Simulation summary

Si–H oxidation reaction between SiH$_2$(OH)-H and CH3C(O)OOH in water, 3 further explicit waters, etchant at 1 mol/L, multistep oxidation by ωB97M-V/SMD//B3LYP-D4 (remark: this method missed its lab check; the change with temperature is unreliable) => activation free energy at 80 °C (largest rise from the reactants or any earlier minimum) 107.1 kJ mol⁻¹, lg(k/s⁻¹) per bond from Eyring theory at 80 °C and c(etchant) = 1 mol/L -3.0
fluorinated monoclinic HfO2(-111), with 18.3 F per nm², C atom (bonded to N and 3 C; one of 2 alike) of intact adsorbed SiH2(NHtBu)2, coverage 0.76 per nm² by PBEsol ΔSCF on r2SCAN+rVV10 geometries (remark: its lab check passed, but had no case like this; the surface is metastable, as it has a lower form; a bond of the surface opens) => BE(C 1s) relative to E$_{vac}$ of the surface prior to adsorption (single-line experimental calibration) 291.50 eV
ZnO (zinc oxide), vacancy–nitrogen complex (V$_{\mathrm{Zn}}$–N$_{\mathrm{O}}$), charge -2, Cs symmetry, local vibrational mode: the 2nd highest of 3, mainly a stretch of Zn-N by PBEsol at r2SCAN's lattice (remark: its lab check passed, but had no case like this) => harmonic frequency ω 636 cm⁻¹
Ni2Al3 (space group P-3m1), free-standing 0.74 nm diameter [10-10] nanowire, 22 atoms per repeat, as Al14Ni8, 300 K, current along the wire by RPBE on rescaled r2SCAN geometries (remark: not checked against measurements; partly reconstructed from the ideal cut; a lower structure may have been missed) => ballistic conductance G$_b$ with E$_F$ shifted by -0.2 eV 2.33 G₀, ballistic conductance G$_b$ with E$_F$ shifted by -0.1 eV 2.69 G₀, ballistic conductance G$_b$ with E$_F$ shifted by +0.1 eV 2.45 G₀, ballistic conductance G$_b$ with E$_F$ shifted by +0.2 eV 2.86 G₀
a shorted capacitor of polar (Pca21) ZrO2 (001) between Zr-ended ZrB2(0001) electrodes, 8 cation planes thick, AlB2-type ZrB2 strained to fit the film, abrupt single-domain model, polarization counted from cubic fluorite, planes counted from the interface that the polarization points away from by r2SCAN+rVV10 (remark: not checked against measurements; the film became distorted at an interface) => local cation–anion polar displacement normal to the interface at cation plane 2 0.26 angstrom, local cation–anion polar displacement normal to the interface at cation plane 3 0.27 angstrom, local cation–anion polar displacement normal to the interface at cation plane 4 0.27 angstrom, local cation–anion polar displacement normal to the interface at cation plane 5 0.27 angstrom, local cation–anion polar displacement normal to the interface at cation plane 6 0.27 angstrom, local cation–anion polar displacement normal to the interface at cation plane 7 0.11 angstrom
amorphous-phase In$_2$O$_3$, In atom (bonded to 5 O; 3.09 Å from the defect) at an O vacancy with one H 2.8 Å away (charge -1; as H on metal; the missing O was bonded to 4 In; the metals nearest to the vacant site are In at 1.8 Å, In at 2.1 Å, In at 2.1 Å, In at 2.6 Å and In at 3.7 Å) by LAK on r2SCAN geometries (remark: such values missed their lab check, which had only other elements; a learned potential made the glass; it may ionize in a larger cell; metals trap two of the electrons, and in HSE06 such forms are almost never as stable as charge +1) => ¹¹⁵In C_Q 344 MHz
the reaction SiHCl3* → SiCl3* + H* on Rh(100) by r2SCAN+rVV10//rev-vdW-DF2 (remark: not checked against measurements) => ΔE of reaction with adsorbates at infinite separation -2.08 eV
Si–Sb bond rupture of SiF$_3$–SbH$_2$, a Si:Sb cluster model, by water-solvated HF$_2$⁻, 3 further explicit waters, etchant at 1 mol/L, associative path by r2SCAN-D4/SMD//B3LYP-D4 (remark: this method missed its lab check) => relative Gibbs energy of the pre-reactive complex (25 °C, separated reactants as zero) 25.4 kJ mol⁻¹, relative Gibbs energy of TS1 (Si-F formation, 25 °C, separated reactants taken as zero) 26.7 kJ mol⁻¹, Gibbs free energy at 25 °C of adduct intermediate Int1 referenced to the infinitely separated reactants -13.1 kJ mol⁻¹, free energy of the Si–F bond-forming/H-transfer transition state TS2 at 25 °C relative to the reactants at infinite separation 4.6 kJ mol⁻¹, Gibbs free energy change from the separated reactants to the second intermediate, an adduct, at 25 °C -13.5 kJ mol⁻¹, INT3 free energy at 25 °C referenced to infinitely separated reactants (after bond scission, with a new group on the reaction center) -22.8 kJ mol⁻¹
Ru2Al3 (space group I4/mmm), free-standing 0.47 nm diameter [100] nanowire, 4 atoms per repeat, as Al2Ru2, 300 K, current along the wire by RPBE on rescaled r2SCAN geometries (remark: not checked against measurements; functionals differ widely on its moments) => ballistic conductance G$_b$ with E$_F$ shifted by -0.2 eV 3.07 G₀, ballistic conductance G$_b$ with E$_F$ shifted by -0.1 eV 3.25 G₀, ballistic conductance G$_b$ with E$_F$ shifted by +0.1 eV 3.30 G₀, ballistic conductance G$_b$ with E$_F$ shifted by +0.2 eV 2.63 G₀
Ir_i in amorphous InGaZnO$_4$, charge -1, Fermi level at mid-gap, mean over cells' lowest sites by r2SCAN meta-GGA (remark: not checked against measurements; a learned potential made the glass; charge or spin leaves the guest in some cells) => insertion energy relative to bulk Ir 3.59 eV, E$_{sol}$ (ref. free Ir atom) -3.51 eV
WC (tungsten carbide) (space group P$\bar{6}$m2, #187), (01$\bar{1}$2) surface plane, WC-type structure, 16.1 Å slab, relaxed in the 1×1 cell, cut between atomic planes 0.41 Å apart, with C outermost on one side and W on the other by r2SCAN meta-GGA (remark: r2SCAN probably overstates the clean faces' magnetism) => E$_{vac}$ − E$_F$ (on the side cut with C outermost) 4.51 eV, E$_{vac}$ − E$_F$ (on the side cut with W outermost) 4.27 eV
a-InGaZnO$_4$ (6.9 OH/nm²), band of the O-H stretch of OH bonded to two Zn (one mode per cell) at the reacting site before the step O-H* + MoO2Cl2 → O-MoO2Cl* + HCl, 1.2 nm² cell by DFT (PBEsol) (remark: one small patch, and a learned potential made the glass) => average length of the bonds undergoing the stretching vibration 0.976 angstrom
SiO$_2$(101) (α-cristobalite, 4.9 single silanols/nm²), band of the Si-O stretch of O bonded to Ru and Si (mixed with the bend of OH bonded to Ru and Si; one mode per cell) at the reacting site after the step O-Ru(EtCp)* + N2H4 → O-Ru(NHNH2)* + EtCpH (earlier: Ru(EtCp)(dmpd) binds at O-H and loses dmpd as Hdmpd; dmpd = 2,4-dimethylpentadienyl), 1.6 nm² cell by r2SCAN+rVV10 (remark: not checked against measurements; the product may have lower forms) => infrared intensity per cell for polarization perpendicular to the surface 84 km/mol
amorphous gallium-zinc oxide (1:5 Ga:Zn), Zn atom (neighbours O at 1.94, 1.95 and 1.98 Å; H at 1.64 Å; nearest metal Zn at 2.59 Å; 1.64 Å from the defect) at interstitial H (charge -1; as H on metal; nearest metals Zn at 1.6 Å, Zn at 1.7 Å, Zn at 2.4 Å, Zn at 2.4 Å and Zn at 3.0 Å) by HSE06 on r2SCAN geometries (remark: such values missed their lab check; a learned potential made the glass; usually not the lowest form at this charge) => ⁶⁷Zn quadrupole coupling constant (C_Q) 14.9 MHz, quadrupolar asymmetry parameter η$_Q$ 0.19
reaction Ni(tmeda)Cl2* → NiCl2* + tmeda* on Al/Ni-terminated NiAl(110) precovered with 3.0 CH3CH(CH2)CH3 per nm², 1.64 nm² cell, tmeda: tetramethylethylenediamine by harmonic transition-state theory on RPBE//rev-vdW-DF2 (remark: the path may rise further; only an estimate, as no saddle converged; may be too fast, as any rise to the separated fragments isn't counted; may be bound too weakly, as this method favours another spin; the reactant is unbound in this method, so this means little) => log10 of the forward rate coefficient in s⁻¹ at 200 °C -1.4, log10 of the forward rate coefficient in s⁻¹ at 300 °C 1.0, log10 of the forward rate coefficient in s⁻¹ at 400 °C 2.6
periodic bulk crystal of MgO (space group Fm-3m), etch reaction MgO(s) + 2 HCl(g) + 2 THF(g) → MgCl2(THF)2(g) + H2O(g) by rev-vdW-DF2//r2SCAN+rVV10 (remark: only r2SCAN+rVV10 has a lab check's verdict) => net reaction energy per atom removed -0.95 eV